Computed values

1. monoclinic Ba₂NiCoO₆ [C2/m]: r²SCAN+U density 6.10 g/cm³, decomposition energy (negative if stable) 1 meV atom⁻¹
2. Li2BeSnSe4 [Pc]: r²SCAN+rVV10 density 4.17 g/cm³, decomposition energy (negative if stable) -5 meV atom⁻¹, cohesive energy E_c 3.63 eV atom⁻¹
3. PmMg12Bi9 [Immm]: r²SCAN density 5.48 g/cm³, decomposition energy (negative if stable) 94 meV atom⁻¹, electronic density of states at the Fermi level N(E_F) 0.11 per eV per atom
4. rhombohedral GaAl(BO₃)₂ [R3̄]: GGA-PBE density 4.17 g/cm³, decomposition energy (negative if stable) 18 meV atom⁻¹, cohesive energy E_c 6.12 eV atom⁻¹
5. PuVO4 [I41/amd]: r²SCAN density 6.97 g/cm³, decomposition energy (negative if stable) -16 meV atom⁻¹, cohesive energy E_c 6.34 eV atom⁻¹
6. tetragonal Ca₂ZrF₈ [I4̄2m]: r²SCAN density 3.54 g/cm³, decomposition energy (negative if stable) 35 meV atom⁻¹, cohesive energy E_c 5.68 eV atom⁻¹
7. orthorhombic MgVO₃ [Pnma]: r²SCAN density 4.34 g/cm³, cohesive energy E_c 5.72 eV atom⁻¹, electronic density of states at the Fermi level N(E_F) 0.191 per eV per atom
8. triclinic Pr₄Mn₃GeO₁₂ [P1̄]: HSE density 6.79 g/cm³
9. tetragonal BaMgMn₄As₄ [I4mm]: r²SCAN density 5.12 g/cm³, decomposition energy (negative if stable) 41 meV atom⁻¹, cohesive energy E_c 3.55 eV atom⁻¹, electronic density of states at the Fermi level N(E_F) 0.13 per eV per atom
10. hexagonal LaZr₂Zn₆ [P6/mmm]: r²SCAN density 6.91 g/cm³, decomposition energy (negative if stable) 10 meV atom⁻¹, cohesive energy E_c 3.05 eV atom⁻¹, electronic density of states at the Fermi level N(E_F) 0.50 per eV per atom
11. rhombohedral KCdCl₃ (potassium cadmium trichloride) [R3̄]: r²SCAN+rVV10 density 3.03 g/cm³, decomposition energy (negative if stable) 46 meV atom⁻¹, cohesive energy E_c 3.01 eV atom⁻¹ [measured: KCdCl3 (E24, Pnma): density = 3.33 g/cm³]
12. tetragonal Sr₂BeN₂ [I4/mmm]: r²SCAN density 4.09 g/cm³, decomposition energy (negative if stable) -32 meV atom⁻¹, cohesive energy E_c 4.38 eV atom⁻¹
13. RbTaB2O6 [Pmn21]: r²SCAN density 4.56 g/cm³, decomposition energy (negative if stable) -9 meV atom⁻¹, cohesive energy E_c 6.59 eV atom⁻¹
14. cubic CrAcO₃ [Pm3̄m]: r²SCAN+U density 8.88 g/cm³, decomposition energy (negative if stable) -164 meV atom⁻¹
15. monoclinic K₂Ag₂SiTe₄ [P2/c]: r²SCAN+rVV10 density 4.92 g/cm³, decomposition energy (negative if stable) 1 meV atom⁻¹, cohesive energy E_c 3.11 eV atom⁻¹
16. rhombohedral Sr₂CuO₂I [R3̄m]: r²SCAN density 4.60 g/cm³, decomposition energy (negative if stable) 14 meV atom⁻¹, cohesive energy E_c 4.55 eV atom⁻¹